- ordered Sc0.5Al0.5N in Cm, -1.5% axial strain in the [001] direction: LAK hole eff. mass (directional harmonic avg.) 1.001 m_0
- Sc5AlN6 in C2/m, (001) plane strained biaxially by -2%: GGA-PBE maximum first-shell bond length around nitrogen 2.277 Å, (001) out-of-plane strain 0.928 %
- Pb2CaI6 in P3m1, (0001) plane strained biaxially by +0.75%: r2SCAN+D3(BJ) hole eff. mass (directional harmonic avg.) 0.912 m_0
- InGa3Te2Se2 in P3m1, (0001) plane strained biaxially by -1.5%: PBE+D3(BJ) mean atomic volume 27.6 Å3/atom